Computed values

GGA-PBEsol run on tetragonal CoPt2Pd [P4/mmm] finished: a = 2.700 Å, c = 7.599 Å, mass per unit volume = 16.65 g/cm3, mean distance to the closest neighbouring atom = 2.622 Å
r2SCAN+D3(BJ) run on hexagonal GaAlSe2 [P-6m2], ε_biax = -2% in the (0001) plane finished: optical absorption threshold at 10 per micron = 3.142 eV, spectral reflectance at 589 nm = 23.68 %, real refractive index (589 nm) = 2.896, imaginary part of the refractive index at 589 nm = 0.000, real refractive index (193 nm) = 1.972, imaginary part of the refractive index at 193 nm = 2.290
QSGW run on hexagonal SbSeBr [P63mc] finished: calculated band gap Eg = 1.85 eV [expt.: SbSeBr (SbSI type, Pnma): band gap 1.84 eV]
rev-vdW-DF2 run on hexagonal SrAlGe [P-6m2] finished: density of states N(E) averaged over approximately EF ± 0.2 eV = 0.414 states/eV per atom, Fermi-surface average of vF = 6.037 10⁵ m/s
r²SCAN run on Ge4Sn4S2Te5Se [P2/m], +3% biaxial strain in the (001) plane, other dimensions held finished: mean distance to the closest neighbouring atom = 2.815 Å, minimum distance from S to its nearest neighbors = 2.488 Å, longest S–X distance (X = first-shell neighbor) = 3.113 Å
rev-vdW-DF2 run on HI3 [P21/m], at 4.5 GPa finished: calculated band gap Eg = 0.00 eV
HSEsol run on tetragonal Au4CuAg4 [I-42m], at the lattice parameters of Au4CuIn4 finished: density of states N(E) averaged over approximately EF ± 0.2 eV = 0.225 states/eV per atom
GGA-PBEsol run on tetragonal FeRh2Ge [I4/mmm], parallel spins finished: magnetization M = 0.92 μ_B/atom [expt.: FeRh2Ge (phase not stated): saturation moment per atom 0.547 μB (77 K, in 3 kOe)]
LDA run on Ca4FeNi2C5 [C2/m], +3% biaxial strain in the (001) plane (remark: not the ground state) finished: magnetization M = 0.16 μ_B/atom
r²SCAN run on Sr3Ca3HfO8 [C2/m], +2% uniaxial strain along [001] finished: electron effective mass m* = 0.65 m0
r²SCAN run on Y5Ti3N8 [R-3m], -1.6% uniaxial strain along [1-100] finished: average Poisson strain = 0.343 %
r2SCAN+D3(BJ) run on C2As2F12N2Te4 [P21/c], at 0.5 GPa (remark: doubtful) finished: electron effective mass m* = 2.28 m0
PET-OMat-S (machine-learned potential) run on orthorhombic Zr2Ti2Au [Cmmm] finished: E_f = -0.18 eV/atom
GGA-PBEsol run on tetragonal Rb2ZnSnTe4 [I-42m], at the lattice parameters of Rb2CdSnTe4 finished: G_Hill = 8.55 GPa, aggregate Young's modulus Y (VRH) = 21.73 GPa, elastic stiffness constant C11 = 28.17 GPa, elastic stiffness constant C12 = 10.04 GPa, elastic stiffness constant C13 = 5.23 GPa
r2SCAN+rVV10 run on orthorhombic IrCo6Ni5 [Cmmm] (remark: doubtful: it includes the strain energy of another functional's geometry) finished: E_f = -0.01 eV/atom
HSE run on monoclinic Ba2ZnAsBi [P21/m], ε_biax = -2% in the (010) plane finished: calculated band gap Eg = 0.79 eV
r2SCAN+rVV10 run on monoclinic PbBi2Te2Se2 [P2/m], ε_[100] = -1.5%, uniaxial finished: longest Se–X distance (X = first-shell neighbor) = 3.265 Å, average Poisson strain = 0.487 %
r2SCAN-L run on tetragonal As2S2Te [I4/mmm], at the lattice parameters of Sb2S2Te finished: density of states N(E) averaged over approximately EF ± 0.2 eV = 0.461 states/eV per atom
WC run on cubic CaZn7O12 [Im-3] (remark: doubtful: it includes the strain energy of another functional's geometry) finished: E_f = -0.99 eV/atom
vdW-DF2 run on Sc3Mn2PtGe3 [Amm2], spins ferromagnetic finished: E_f = -0.58 eV/atom
PET-OMat-S (machine-learned potential) run on cubic Pd3Sb [Pm-3m] finished: bulk modulus B0 = 142 GPa
TPSS run on hexagonal Cs2Zn2AsP [P-6m2] finished: cell volume per atom = 29.6 Å3/atom
rVV10 run on triclinic C9H5N [P-1], 1 GPa finished: lowest Γ-point phonon frequency excluding acoustic modes (imaginary reported as negative) = 33.91 1/cm
r2SCAN+D3(BJ)-ATM run on triclinic C4H6Cl10Ge4 [P-1], ε_[010] = +1%, uniaxial finished: cell volume per atom = 19.6 Å3/atom